TaMo4S6Se4 (No. 8) | MVS | density of states within about 0.4 eV of the Fermi energy 0.214 states/eV per atom
Heusler Co2MnGa (Fm-3m) | GAM | density of states within about 0.4 eV of the Fermi energy 0.892 states/eV per atom | spin polarization near the Fermi level -19.30 % | max. atomic spin moment ms 3.110 μ_B; vs experiment: ordered moment = 3 μB (L21, for Mn)
orthorhombic MnAl6, Ag_Mn, substitution level 1/6 | hybrid DFT (HSE06) | density of states within about 0.4 eV of the Fermi energy 0.236 states/eV per atom
Ti2MoCo (No. 123) | rev-vdW-DF2 | density of states within about 0.4 eV of the Fermi energy 0.943 states/eV per atom | spin polarization near the Fermi level -1.76 % | max. atomic spin moment ms 0.390 μ_B
Ti7Sn4 (No. 12), Ga_Sn (10-fold site), substitution level 1/12 | DFT (r2SCAN) | density of states within about 0.4 eV of the Fermi energy 0.941 states/eV per atom
Y2Pt4Ga3Si (No. 115) | r2SCAN+SOC | density of states within about 0.4 eV of the Fermi energy 0.407 states/eV per atom
Ta2GaC MAX phase (No. 194), Pb_Ta, substitution level 1/16 | DFT (PBEsol) | density of states within about 0.4 eV of the Fermi energy 0.377 states/eV per atom
ordered Sn0.4Ge0.6 (No. 80), neutral Ge_i, supercell size: 30 atoms | optB88-vdW | density of states within about 0.4 eV of the Fermi energy 0.189 states/eV per atom
YPdGa2 (No. 63), neutral V_Pd, supercell size: 32 atoms | HISS | density of states within about 0.4 eV of the Fermi energy 0.324 states/eV per atom
HfTi4C2N3 (C2/m), neutral N vacancy (next to 1 Hf and 5 Ti), 30-atom cell | DFT (r2SCAN) | density of states within about 0.4 eV of the Fermi energy 0.324 states/eV per atom
La2PdSb2 (No. 186) | HISS (remark: doubtful) | density of states within about 0.4 eV of the Fermi energy 0.126 states/eV per atom
NbNi2Al5 (No. 12), Co_Ni, substitution level 1/8 | BEEF-vdW | density of states within about 0.4 eV of the Fermi energy 0.336 states/eV per atom
Fe7Co2 (No. 164), Al_Fe (next to 4 Co and 4 Fe), substitution level 1/28 | DFT (PBEsol) | density of states within about 0.4 eV of the Fermi energy 0.746 states/eV per atom | spin polarization near the Fermi level 8.24 % | total magnetic moment per cell 77.67 μ_B | max. atomic spin moment ms 2.566 μ_B
Ba2ScZrO6 (No. 225) | DFT-LDA | density of states within about 0.4 eV of the Fermi energy 0.722 states/eV per atom
BaAu (No. 62), Zn_Au, substitution level 1/16 | vdW-DF3-opt1 | density of states within about 0.4 eV of the Fermi energy 0.670 states/eV per atom
Fe2Co3Pd3 (No. 156), Li_Pd (next to 6 Co and 6 Pd), x_Li = 8.33% | hybrid DFT (HSE06) | density of states within about 0.4 eV of the Fermi energy 0.322 states/eV per atom | spin polarization near the Fermi level -38.96 % | total magnetic moment per cell 53.42 μ_B | max. atomic spin moment ms 3.390 μ_B